Calculated properties

In₂Se₂S (#12) (evaluated at temperature T = 300 K) was studied in r2SCAN+rVV10, where its 50% thermal conductivity accumulation frequency equals 32 cm^-1 and its 90% thermal conductivity accumulation frequency equals 74 cm^-1.
aluminum molybdenum oxide (AlMoO₄) (#65) (evaluated at temperature T = 300 K) was studied in r2SCAN+U, where its 50% thermal conductivity accumulation frequency equals 124 cm^-1 and its 90% thermal conductivity accumulation frequency equals 314 cm^-1.
Within r2SCAN+rVV10, SrIn2Se2S2 (Cccm) (at 300 K) is found to have a 50% thermal conductivity accumulation frequency of 34 cm^-1 and a 90% thermal conductivity accumulation frequency of 94 cm^-1.
Within r²SCAN, copper magnesium oxide (Cu₂Mg₁₁O₁₃) (#12) (evaluated at temperature T = 300 K) is found to have a 50% thermal conductivity accumulation frequency of 110 cm^-1 and a 90% thermal conductivity accumulation frequency of 330 cm^-1.
InAlS3 (Cmc21) (at 300 K) was studied in r2SCAN+rVV10, where its 50% thermal conductivity accumulation frequency equals 38 cm^-1 and its 90% thermal conductivity accumulation frequency equals 138 cm^-1.
Within r²SCAN, GeNb2O6 (Cc) (at 300 K) is found to have a 50% thermal conductivity accumulation frequency of 56 cm^-1 and a 90% thermal conductivity accumulation frequency of 171 cm^-1.
Within r2SCAN+rVV10, Mg2HgZnSe4 (I-42m) (at 300 K) is found to have a 50% thermal conductivity accumulation frequency of 28 cm^-1 and a 90% thermal conductivity accumulation frequency of 104 cm^-1.
FeAsTe (P21/c) (at 600 K) was studied in r²SCAN, where its 50% thermal conductivity accumulation frequency equals 75 cm^-1 and its 90% thermal conductivity accumulation frequency equals 137 cm^-1.
Within r²SCAN, BaTi4(PO4)6 (R-3) (at 600 K) is found to have a 50% thermal conductivity accumulation frequency of 115 cm^-1 and a 90% thermal conductivity accumulation frequency of 404 cm^-1.
Within r²SCAN, ordered BeTe₀.₅S₀.₅ (#122) (evaluated at temperature T = 600 K) is found to have a 50% thermal conductivity accumulation frequency of 58 cm^-1 and a 90% thermal conductivity accumulation frequency of 126 cm^-1.
tin iridium sulfide (SnIrS) (#14) (evaluated at temperature T = 300 K) was studied in r²SCAN, where its 50% thermal conductivity accumulation frequency equals 50 cm^-1 and its 90% thermal conductivity accumulation frequency equals 101 cm^-1.
Within r²SCAN, MgGaN (P4/nmm) (at 600 K) is found to have a 50% thermal conductivity accumulation frequency of 97 cm^-1 and a 90% thermal conductivity accumulation frequency of 324 cm^-1.